Calculations on a recoiling Te atom in Sb2Te3 (tetradymite structure, bonded to 6 Sb, 140-atom cell at 0 K, at r2SCAN+rVV10's lattice, kicked about 3° off [10-10], 36° from pointing at a bonded neighbour, on a line that passes 1.9 Å from the Sb atom 2.6 Å ahead, one trajectory after a recoil of 10.9 eV) with RPBE on r2SCAN geometries (remark: not checked against measurements) yield a stored defect energy after relaxation of 1.14 eV.
With r2SCAN, we obtain for the P primary knock-on atom (PKA) in GaP (F-43m) (144-atom simulation box at 0 K, one trajectory at recoil energy 17.2 eV, 4 bonded Ga neighbours, knock-on along [0.17 -1 0.01] at 48° to the direction towards one of them, Ga atom 4.2 Å forward along the recoil axis and 1.6 Å off it) (remark: not checked against measurements) a stored defect energy after relaxation of 7.84 eV.